Compound  Space group  System  Method  Remark  Result
amorphous multicomponent oxide with In, Ga and Zn cations in a mole ratio of 5:1:3  -  In atom (neighbours O at 2.08, 2.12, 2.14 and 2.29 Å; nearest metal Ga at 2.99 Å; 1.94 Å from the defect) with the most spin in its sphere at an O vacancy (charge +1; the missing O was bonded to 3 In and 1 Zn; nearest metals In at 1.9 Å, In at 2.1 Å, In at 2.7 Å, Zn at 2.7 Å and In at 3.6 Å)  HSE06 on r2SCAN geometries  not checked against measurements; a learned potential made the glass; it may ionize in a larger cell; this method's Ga and In couplings were 30 to 70% too small in two measured radicals; the isotropic part lacks core polarization; this form is never the stable one in HSE06  ¹¹⁵In isotropic hyperfine coupling constant 2534 MHz; principal value of A(¹¹⁵In) with the smallest magnitude 2454 MHz; intermediate-magnitude principal value of the ¹¹⁵In hyperfine tensor 2456 MHz; ¹¹⁵In A-tensor principal value (largest by absolute value) 2692 MHz
cubic Ni (nickel)  No. 225  one chlorine atom captured by a single vacancy, FM, Cl coordinated by 12 Ni  RPBE  -  net Bader charge of chlorine -0.53 e; Cl Bader volume 14.3 Å3; Cl site moment, m(Cl) 0.07 μB; total magnetic moment change ΔM with respect to the pristine host -1.0 μB